When the reaction O-H* + O-AlEt2* → (O)2AlEt* + C2H6 (later ligand exchange; following O-H* + AlEt3 → O-AlEt2* + C2H6; the grafted Al is bonded to one O and one OH of the surface) on hydroxylated hexagonal La2O3(0001) at a coverage of 10.0 OH per nm² (1.20 nm² cell) is calculated with r2SCAN+rVV10 (remark: other bonds change too), the E_ZPE(TS) − E_ZPE(initial state) is -0.10 eV. When the reaction AsH3(g) + H* → AsH2* + H2(g) (exchange with a surface group; the two bonds swap partners) at a surface Ge atom on H-passivated Ge(001)-(2×1) (2.56 nm² cell) is calculated with r2SCAN+rVV10, the ZPE shift of the forward reaction barrier, from the adsorbed state is -0.06 eV, the change in the transition-state energy on including ZPE, versus separated reactants is -0.03 eV, the zero-point energy correction to the adsorption energy before reaction is 0.03 eV and the zero-point energy correction to the reaction energy from the separated reactants to the separated products is -0.09 eV. We ran r2SCAN+rVV10 on the reaction O-SiHCl2* + H2O2 → O-SiCl2(OH)* + H2O (oxidant's insertion; following O-H* + SiHCl3 → O-SiHCl2* + HCl; the grafted Si is bonded to one O of the surface) on α-cristobalite SiO2(101) with 4.9 single silanols per nm² (1.63 nm² cell) and found that its vibrational zero-point contribution to the energy barrier from the adsorbed state is -0.10 eV, its vibrational zero-point contribution to the saddle-point energy relative to the reactants at infinite separation is -0.03 eV, its zero-point energy correction to the adsorption energy before reaction is 0.07 eV and its zero-point energy correction to the reaction energy (separated reactants to separated products) is 0.03 eV. We ran r2SCAN+rVV10 on the etch step (*N)2SiF2 + HF(g) + NH3(g) → (*N)SiF3 + *NH + NH3(g) (HF breaking the Si-N back bond, with NH3 as the proton's relay; once the site has reacted with 1 HF) on amorphous Si3N4 surface terminated with 4.3 NH2 and 4.3 NH per nm² (at the Si that starts bonded to F at 1.59, F at 1.60, N at 1.71 and N at 1.73 Å, whose 1.71 Å bond breaks, 1.16 nm² cell) (remark: one patch of a glass that a learned potential made; one site of one small amorphous model; the surface is metastable, as it has a lower form) and found that its zero-point energy term ΔZPE in the reaction barrier from the adsorbed state is -0.03 eV, its transition-state ZPVE relative to that of the separated reactants is 0.12 eV and its ZPE correction to the coadsorption energy of both molecules before reaction is 0.15 eV. When the reaction O-AlEt2* + O3 → O-AlEt(CH2CH2-OOOH)* (oxidant's insertion; following O-H* + AlEt3 → O-AlEt2* + C2H6; the grafted Al is bonded to one O and one OH of the surface) on hydroxylated α-Al2O3(0001), with 15.3 bridging OH per nm² (1.37 nm² cell) is calculated with r2SCAN+rVV10 (remark: its electronic state is in doubt), the ZPE shift of the forward reaction barrier, from the adsorbed state is -0.13 eV and the zero-point energy correction to the adsorption energy before reaction is 0.02 eV. We ran r2SCAN+rVV10 on the etch step (*Si)2(*SiBr)SiBr + Cl2(g) → (*Si)2SiBrCl + *SiBrCl (Cl2 breaking the Si-Si dimer bond) on Br-terminated Si(100)-(2×1) (one Br per dimer atom) (1.18 nm² cell) and found that its zero-point energy term ΔZPE in the reaction barrier from the adsorbed state is -0.01 eV, its transition-state ZPVE relative to that of the separated reactants is 0.00 eV, its ZPE correction to the reactant adsorption energy is 0.01 eV and its ZPE correction to the reaction energy (separated reactants → product) is 0.04 eV.